formula  space group  theory  result
Ca2FeGe3Ir4  P-4m2, #115  DFT (r2SCAN)  minimum iridium–germanium bond distance d_min 2.45 angstrom; minimum iron–iridium bond distance d_min 2.47 angstrom; minimum calcium–germanium bond distance d_min 3.18 angstrom
ordered Ti3In0.75Al0.25  P4/mmm, #123  DFT (r2SCAN)  minimum titanium–aluminum bond distance d_min 2.86 angstrom; Ti–Ti nearest-neighbor distance 2.86 angstrom; minimum titanium–indium bond distance d_min 2.97 angstrom
Au2LiMgSr  I-4m2, #119  DFT (r2SCAN)  minimum lithium–gold bond distance d_min 2.74 angstrom; minimum magnesium–gold bond distance d_min 2.74 angstrom; minimum strontium–gold bond distance d_min 3.31 angstrom
Au6Pd2Sn  P42/mnm, #136  DFT (r2SCAN)  minimum palladium–tin bond distance d_min 2.69 angstrom; Au–Au nearest-neighbor distance 2.84 angstrom
Ba2CuF6  C2/m, #12  DFT (r2SCAN)  minimum copper–fluorine bond distance d_min 1.88 angstrom; minimum barium–fluorine bond distance d_min 2.74 angstrom
Ce2GeTaN5  Cmc21  DFT (r2SCAN)  minimum germanium–nitrogen bond distance d_min 1.86 angstrom; minimum tantalum–nitrogen bond distance d_min 1.97 angstrom; minimum cerium–nitrogen bond distance d_min 2.39 angstrom
LaSi3Zn4  P4/mmm, #123  DFT (r2SCAN)  Si–Si nearest-neighbor distance 2.33 angstrom; minimum zinc–silicon bond distance d_min 2.53 angstrom; minimum lanthanum–zinc bond distance d_min 3.27 angstrom
K3MgTi7O16  P1  r2SCAN+U  minimum titanium–oxygen bond distance d_min 1.75 angstrom; minimum magnesium–oxygen bond distance d_min 2.03 angstrom; minimum potassium–oxygen bond distance d_min 2.70 angstrom
Ca2In3Zn2  Cmcm, #63  DFT (r2SCAN)  minimum zinc–indium bond distance d_min 2.66 angstrom; minimum calcium–indium bond distance d_min 3.22 angstrom
AuC2Sc4  Cmcm, #63  DFT (r2SCAN)  minimum scandium–carbon bond distance d_min 2.28 angstrom; minimum scandium–gold bond distance d_min 2.74 angstrom
Ni2Pt8Ge  C2/m  DFT (r2SCAN)  minimum nickel–platinum bond distance d_min 2.52 angstrom; minimum platinum–germanium bond distance d_min 2.60 angstrom; Pt–Pt nearest-neighbor distance 2.69 angstrom
GeHf3Sb2Zr3  P-62m, #189  DFT (r2SCAN)  minimum zirconium–germanium bond distance d_min 2.70 angstrom; minimum zirconium–antimony bond distance d_min 2.90 angstrom; minimum hafnium–germanium bond distance d_min 3.00 angstrom
cesium tetrachlorocobaltate  Pnma, #62  r2SCAN+U+rVV10  minimum cobalt–chlorine bond distance d_min 2.26 angstrom; minimum cesium–chlorine bond distance d_min 3.43 angstrom
C12H26N8O10Pt  P-1  r2SCAN+rVV10  minimum oxygen–hydrogen bond distance d_min 0.99 angstrom; minimum nitrogen–hydrogen bond distance d_min 1.02 angstrom; minimum carbon–hydrogen bond distance d_min 1.08 angstrom; minimum oxygen–nitrogen bond distance d_min 1.24 angstrom; minimum carbon–oxygen bond distance d_min 1.25 angstrom; minimum carbon–nitrogen bond distance d_min 1.33 angstrom
GeMnNb  I4/mmm, #139  DFT (r2SCAN)  minimum manganese–germanium bond distance d_min 2.52 angstrom; minimum niobium–germanium bond distance d_min 2.65 angstrom
Ni6Sb  R-3m  DFT (r2SCAN)  Ni–Ni nearest-neighbor distance 2.31 angstrom; minimum nickel–antimony bond distance d_min 2.49 angstrom
BiIrO6Y  P-31c, #163  DFT (r2SCAN)  minimum iridium–oxygen bond distance d_min 1.94 angstrom; minimum yttrium–oxygen bond distance d_min 2.24 angstrom; minimum bismuth–oxygen bond distance d_min 2.36 angstrom
IrNa3O8Pd3  C2/m, #12  DFT (r2SCAN)  minimum iridium–oxygen bond distance d_min 1.95 angstrom; minimum palladium–oxygen bond distance d_min 2.00 angstrom; minimum sodium–oxygen bond distance d_min 2.28 angstrom
AgCdSb  F-43m  r2SCAN+rVV10  minimum silver–cadmium bond distance d_min 2.85 angstrom; minimum silver–antimony bond distance d_min 2.85 angstrom
CaLa3VO8  Cmcm  DFT (r2SCAN)  minimum vanadium–oxygen bond distance d_min 1.70 angstrom; minimum calcium–oxygen bond distance d_min 2.21 angstrom; minimum lanthanum–oxygen bond distance d_min 2.37 angstrom
BY  Pnma, #62  DFT (r2SCAN)  B–B nearest-neighbor distance 1.71 angstrom; minimum yttrium–boron bond distance d_min 2.59 angstrom
iron(II) titanate  Cmcm, #63  r2SCAN+U  minimum titanium–oxygen bond distance d_min 1.72 angstrom; minimum iron–oxygen bond distance d_min 1.89 angstrom
La6PtSe5  C2/m, #12  r2SCAN+rVV10  minimum lanthanum–platinum bond distance d_min 2.96 angstrom; minimum lanthanum–selenium bond distance d_min 3.04 angstrom
NaNpSr2Te4  P2/m, #10  r2SCAN+rVV10  minimum neptunium–tellurium bond distance d_min 3.15 angstrom; minimum sodium–tellurium bond distance d_min 3.20 angstrom; minimum strontium–tellurium bond distance d_min 3.28 angstrom
FeNiZn2  P4/mmm, #123  DFT (r2SCAN)  minimum nickel–zinc bond distance d_min 2.49 angstrom; Fe–Fe nearest-neighbor distance 2.61 angstrom
Cu2SiZn  R3m, #160  DFT (r2SCAN)  minimum copper–silicon bond distance d_min 2.47 angstrom; minimum copper–zinc bond distance d_min 2.59 angstrom
CsTe3TmZn  Cmcm, #63  r2SCAN+rVV10  minimum zinc–tellurium bond distance d_min 2.63 angstrom; minimum thulium–tellurium bond distance d_min 3.04 angstrom; minimum cesium–tellurium bond distance d_min 3.81 angstrom
Ba4O12PuRu3  R-3m, #166  DFT (r2SCAN)  minimum ruthenium–oxygen bond distance d_min 1.96 angstrom; minimum plutonium–oxygen bond distance d_min 2.17 angstrom; minimum barium–oxygen bond distance d_min 2.79 angstrom
Au2GdIn3PtY2  Amm2, #38  DFT (r2SCAN)  minimum platinum–indium bond distance d_min 2.78 angstrom; minimum gold–indium bond distance d_min 2.91 angstrom; minimum yttrium–gold bond distance d_min 3.06 angstrom; minimum gadolinium–gold bond distance d_min 3.08 angstrom
AsNi2Pd  Cmcm, #63  DFT (r2SCAN)  minimum nickel–arsenic bond distance d_min 2.31 angstrom; minimum palladium–arsenic bond distance d_min 2.47 angstrom
Ca3Mn2CmO8  P4mm, #99  r2SCAN+U  minimum manganese–oxygen bond distance d_min 1.89 angstrom; minimum calcium–oxygen bond distance d_min 2.20 angstrom; Cm–O nearest-neighbor distance 2.22 angstrom
CMgScZr2  P4/mmm, #123  DFT (r2SCAN)  minimum scandium–carbon bond distance d_min 2.29 angstrom; minimum zirconium–carbon bond distance d_min 2.30 angstrom; minimum magnesium–zirconium bond distance d_min 3.25 angstrom